Calculations on the dissociation of adsorbed CH₂CHC(O)CHCHCCH into adsorbed CHCHC(O)CHCHCCH and H on Mo(110) with rev-vdW-DF2 (remark: this method missed its lab check) yield an activation energy from the adsorbed reactant of 0.56 eV and a transition-state energy referenced to the vapour-phase reactant of -6.72 eV.
Calculations on CCHCHC* → CHCHC* + C* on Si-terminated TiSi₂(111) in the C54 structure with RPBE//rev-vdW-DF2 (remark: the surface itself rearranges; a much lower path may exist) yield an activation energy from the adsorbed reactant of 1.32 eV.
With r2SCAN+rVV10//rev-vdW-DF2, we obtain for bond scission in adsorbed C₂H₂ to give 2 CH* on Rh(111) (remark: the same calculation in rev-vdW-DF2 missed its lab check; the slab's lower magnetic state isn't used) an activation energy from the adsorbed reactant of 0.65 eV and a transition-state energy referenced to the vapour-phase reactant of -2.50 eV.
With r2SCAN+rVV10//rev-vdW-DF2, we obtain for the dissociation of adsorbed CH₃CH₂C(O)CHCCHC into adsorbed CH₃CH₂C(O)CHCCC and H on Ir(211) (remark: the same calculation in rev-vdW-DF2 missed its lab check) an activation energy from the adsorbed reactant of 1.11 eV.
With rev-vdW-DF2, we obtain for breakdown of CHNH₂ already adsorbed on Al/Rh-terminated RhAl(110) into NH₂* and CH* (remark: this method missed its lab check) an activation energy from the adsorbed reactant of 1.00 eV.
Calculations on the dissociation of adsorbed OCHCHCO into adsorbed OCCHCO and H on Co(0001) with optB88-vdW//rev-vdW-DF2 (remark: the same calculation in rev-vdW-DF2 missed its lab check) yield an activation energy from the adsorbed reactant of 0.36 eV and a transition-state energy referenced to the vapour-phase reactant of -1.66 eV.
With rev-vdW-DF2, we obtain for the dissociation of adsorbed cyclo[CH₂CH₂CHCHCH] into adsorbed CpH and H on the N/Ti-terminated TiN(100) surface (remark: this method missed its lab check) an activation energy from the adsorbed reactant of 1.19 eV.
With r2SCAN+rVV10//rev-vdW-DF2, we obtain for the reaction Mo(N(CH3)2)2(NH2)* → Mo(HN(CH3)2)(N(CH3)2)(NH)* on Mo/N-terminated β-Mo2N(001) (remark: the same calculation in rev-vdW-DF2 missed its lab check) an activation energy from the adsorbed reactant of 1.14 eV.
Calculations on the reaction Ni(EtCp)2* → Ni(cyclo[C(CHCH3)CHCHCHCH])(EtCp)* + H* on Ni(111) with r2SCAN+rVV10//rev-vdW-DF2 (remark: the same calculation in rev-vdW-DF2 missed its lab check) yield an activation energy from the adsorbed reactant of 0.47 eV and a transition-state energy referenced to the vapour-phase reactant of -1.46 eV.
Calculations on the reaction Ta(NH2)F2* → Ta(HF)(NH)F* on N-terminated ε-TaN(10-11) with RPBE//rev-vdW-DF2 yield an activation energy from the adsorbed reactant of 2.01 eV.
Calculations on cleavage of oxygen from surface-bound HCHO, with CH₂ and O both staying adsorbed, on tetragonal MoSi₂(112) terminated by silicon with r2SCAN+rVV10//rev-vdW-DF2 (remark: the same calculation in rev-vdW-DF2 missed its lab check; the surface itself rearranges) yield an activation energy from the adsorbed reactant of 0.98 eV and a transition-state energy referenced to the vapour-phase reactant of -1.03 eV.
Calculations on PH₃(a) → PH₂(a) + H(a) on the (110) face of CsCl-prototype RuSi terminated by both Ru and Si with RPBE//rev-vdW-DF2 (remark: the saddle is mainly another motion than the bond's breaking) yield an activation energy from the adsorbed reactant of 0.36 eV and a transition-state energy referenced to the vapour-phase reactant of -0.56 eV.
Calculations on HCl* dissociation to Cl* and H* on the Co/Si-terminated CoSi₂(110) surface with rev-vdW-DF2 (remark: this method missed its lab check) yield an activation energy from the adsorbed reactant of 0.08 eV and a transition-state energy referenced to the vapour-phase reactant of -0.20 eV.
With RPBE//rev-vdW-DF2, we obtain for the reaction CH3O* → HCHO* + H* on Cu(111) an activation energy from the adsorbed reactant of 1.25 eV.
With RPBE//rev-vdW-DF2, we obtain for CH₃C(O)CHC(CH₂)O* dissociation to CH₂C(O)CHC(CH₂)O* and H* on NiSi(010) with mixed Ni/Si termination (indexed with b < a < c) an activation energy from the adsorbed reactant of 1.10 eV.
With optB88-vdW//rev-vdW-DF2, we obtain for Al(N(CH₃)₂)(Me-amd)(ads) → Al(N(CH₃)₂)(ads) + Me-amd(ads) on CoAl(110) (Al/Co termination) (Me-amd: N,N'-dimethylacetamidinate) (remark: the same calculation in rev-vdW-DF2 missed its lab check) an activation energy from the adsorbed reactant of 0.70 eV.
With rev-vdW-DF2, we obtain for the dissociation of adsorbed HF into F and H adatoms on Si-terminated IrSi(011) (lattice constants b < a < c) (remark: this method missed its lab check) an activation energy from the adsorbed reactant of 0.15 eV and a transition-state energy referenced to the vapour-phase reactant of -0.17 eV.
With rev-vdW-DF2, we obtain for detachment of the CCHCHCHCHCH ring from Ru(cyclo[CCHCHCHCHCH])* on Ru(0001), with both the ring and Ru remaining adsorbed (remark: this method missed its lab check) an activation energy from the adsorbed reactant of 0.36 eV.
With rev-vdW-DF2, we obtain for the reaction AlH3Cl* → AlH2Cl* + H* on W(110) (remark: this method missed its lab check) an activation energy from the adsorbed reactant of 0.05 eV.
With r2SCAN+rVV10//rev-vdW-DF2, we obtain for the dissociation of adsorbed SiClCH₃ into adsorbed SiCH₃ and Cl on the Co/Si-terminated CoSi(100) surface (remark: the same calculation in rev-vdW-DF2 missed its lab check; the slab's lower magnetic state isn't used) an activation energy from the adsorbed reactant of 0.19 eV.
With optB88-vdW//rev-vdW-DF2, we obtain for the reaction AlH3Cl* → AlH3* + Cl* on Al-terminated Al3Ti(110) (remark: the same calculation in rev-vdW-DF2 missed its lab check) an activation energy from the adsorbed reactant of 0.33 eV.
Calculations on cyclo[C(CH₂CH₃)CH₂CH₂CH₂CH]* → cyclo[C(CH₂CH₃)CH₂CH₂CHCH]* + H* on Al/Ni-terminated NiAl(110) with RPBE//rev-vdW-DF2 (remark: the reactant is unbound in this method, so this means little) yield an activation energy from the adsorbed reactant of 1.32 eV.
With RPBE//rev-vdW-DF2, we obtain for loss of one F atom from adsorbed NbF₅ to the surface, forming NbF₄* and F*, on Si-terminated NbSi₂(101̄2) (remark: the reactant is unbound in this method, so this means little; the top lies below the separated reactants or products) an activation energy from the adsorbed reactant of -0.03 eV.
Calculations on loss of one F atom from adsorbed Al(C₂H₅)F₂ to the surface, forming Al(C₂H₅)F* and F*, on Al-terminated RuAl(100) with optB88-vdW//rev-vdW-DF2 (remark: the same calculation in rev-vdW-DF2 missed its lab check) yield an activation energy from the adsorbed reactant of 1.03 eV and a transition-state energy referenced to the vapour-phase reactant of -1.55 eV.